First-principles data

Task: estimate the PBE+D3(BJ) result for 1T-TaSe2 in P-3m1 (biaxially strained by -1.5% in the (0001) plane).
Answer: ε⊥ (normal to the (0001) plane) 0.860 %

Q: What does DFT-HSE06 give for Bi3Te2Se in P3m1 (uniaxially strained by -1.5% along [1-100]) (remark: doubtful: the step to a band edge, which was taken from another method's bands, may not hold here)?
A: The calculated Eg^dir is 0.375 eV.

Task: estimate the DFT-r2SCAN result for AuCu4Al5 intermetallic in C2/m (remark: doubtful: it includes the strain energy of another functional's geometry).
Answer: ΔEf -0.27 eV atom⁻¹

Task: estimate the PET-OMAD-S (machine-learned potential) result for tungsten molybdenum oxide (W2MoO9) in Cmmm (uniaxially strained by +1.2% along [010]).
Answer: strain energy 2.218 meV per atom and uniaxial stress (+ tensile, − compressive) 3.971 GPa

Q: What does Stillinger-Weber (force field) give for Zn2SeTe in P-4m2 (+1% biaxial strain in the (100) plane, other dimensions held)?
A: The strain energy is 2.652 meV per atom and the average in-plane stress (σxx + σyy)/2 (tensile > 0) is 1.610 GPa.

Task: estimate the HSE06+D3(BJ) result for HgSiNP in P3m1 (uniaxially strained by +0.75% along [11-20]).
Answer: calculated energy gap 0.89 eV

Task: estimate the DFT-PBEsol result for InAlPAs in Pmm2.
Answer: calculated energy gap 1.03 eV

Task: estimate the revTPSS result for Fe5Ni intermetallic in P-3m1 (remark: doubtful: it includes the strain energy of another functional's geometry).
Answer: ΔEf 0.12 eV atom⁻¹

Q: What does DFT-r2SCAN give for Ga4SiO8 in C2/m (at p = 1.5 GPa)?
A: The volume per atom is 10.4 Å3/atom.

Q: What does DFT-PBEsol give for a two-dimensional (2D) nanosheet of TiPtSe2Te2?
A: The electronic density of states near the Fermi level (within about 0.2 eV) is 0.358 states/eV per atom.

Q: What does DFT-r2SCAN give for Li4Co3OF8 in Cm (-1% biaxial strain in the (100) plane)?
A: The longest F–neighbour distance in the first coordination sphere is 2.225 Å and the ε⊥ (normal to the (100) plane) is 0.751 %.

Task: estimate the DFT-PBE result for B2PN in P-4m2.
Answer: C13 108.0 GPa, C33 491.3 GPa and C44 237.4 GPa